DFT results

N on Se's site in wurtzite CdSe (P63mc) was studied in DD-RSH-CAM, where its distance between N and its nearest neighbor Cd in the -1 charge state equals 2.17 Å and its off-centre displacement of the N atom at charge -1 equals 0.01 Å.